Calculations on Zr2Sb2S7 in C2/m, No. 12 with r²SCAN+rVV10 yield a magnetic moment of 0.0 μB per atom.
Calculations on potassium-doped Cu2O with a dopant concentration of 10^17.41 cm⁻³, annealed at 490 °C after growth at 490 °C, an anion share of 1 and a hydrogen partial pressure of 10^0 bar with VASP (PBEsol with hybrid band edges) (remark: hydrogen from H2 or its compound with the anion, whichever gives it the lower chemical potential) yield an acceptor level of 0.145 eV.